HSE06-D3(BJ) run on SiO2(101) (α-cristobalite, 4.9 single silanols/nm²), band of the Si-O stretch of O bonded to Hf and Si (mixed with the Hf-O stretch of O bonded to Hf and Si; one mode per cell) at the reacting site before the step O-HfCl3* + H2O2 → O-HfCl2(OOH)* + HCl (earlier: HfCl4 binds at O-H and loses Cl as HCl), cell area 1.6 nm² (remark: not checked against measurements) finished: absolute IR intensity A per cell (E-field perpendicular to the surface) = 350 km/mol
HSE06 hybrid DFT run on freestanding monolayer h-BN with Fe substituted at the B site finished: preferred charge state when the Fermi level lies at the middle of the band gap = 0.00 e, highest accessible stable charge state q = 0.00 e, smallest stable q (signed) = -1 e
r²SCAN+rVV10 run on bare a-InGaZnO4, N atom (in C4H12HfN2; bonded to 2 C and Hf) of the adsorbed product of the step Hf(NMe2)3* → Hf(NMe2)2* + NMe2* (earlier: Hf(NMe2)4 dissociates at its bond to NMe2), at a coverage of 0.86/nm² (remark: one small patch, and a learned potential made the glass; the product may have lower forms) finished: bond length d(N-C) = 1.45 angstrom, bond length d(N-Hf) = 2.06 angstrom, z − z(top heavy atom of the adsorbate-free surface) = 2.1 angstrom
ωB97M-V/SMD//B3LYP-D4 run on third transition state in the aqueous cleavage of the Si-O bond of Si(OH)F2-OSi(OH)3 (a cluster model of SiO2) by HF with HCl, 3 further explicit waters, etchant at 1 mol/L, its parts already together, associative path; at this point: Si-O breaks finished: Wiberg index of the scissile Si–O bond to the leaving group = 0.25, IAO charge on the central Si atom = 2.07 e, IAO charge q(O) of the leaving atom = -0.87 e
ωB97X-D3(BJ) run on the transition state of the gas-phase ligand exchange SiBr4 + In(CH3)3 → SiBr3CH3 + In(CH3)2Br, singlet path finished: forming In–Br bond length = 2.74 angstrom, Mayer's bond order for the nascent indium-bromine bond = 0.31
PBEsol on r²SCAN geometries run on interstitial In in amorphous Ta3N5, charge state +1, EF at midgap, averaged over the lowest-energy site of each cell (remark: not checked against measurements; a learned potential made the glass; charge or spin leaves the guest in some cells) finished: incorporation energy with respect to bulk In = -0.62 eV, solution energy referenced to the isolated In atom = -3.35 eV
DD-PBE0 on HSE06 geometries run on wurtzite gallium nitride, Cd_Ga–Ga_i, charge +1, spin 1/2, about Cs symmetry, nucleus: N with 4 Ga at 1.93 to 1.99 Å, 1.93 Å from the atom with the most spin (remark: this charge is never the stable one) finished: ¹⁴N Fermi contact hyperfine constant = 29.6 MHz, ¹⁴N anisotropic hyperfine constant b (A∥ = a + 2b) = 4.20 MHz, CQ(¹⁴N) = -1.45 MHz, site spin magnetisation (Voronoi-cell integration) = 0.080 electrons
r²SCAN+rVV10 run on bare Co(0001) facet, reaction AlMe* → Al* + Me* (further dissociation; following AlMe3 → AlMe2* + Me* and then AlMe2* → AlMe* + Me*; the grafted Al is bonded to three Co of the surface), 0.84 nm² surface cell (remark: not checked against measurements) finished: net energy change on reaction, ΔE = 0.83 eV